With PET-OMat-S (machine-learned potential), we obtain for Ti2CrCoPt2Al2 (Pmmm) (+1.5% uniaxial strain along [100]) a volume of 14.2 Å³/atom. With PBEsol, we obtain for Ag3Pd2Sn (C2) (at 2.5 GPa) a density of states within about 0.2 eV of the Fermi level of 0.340 states/eV per atom.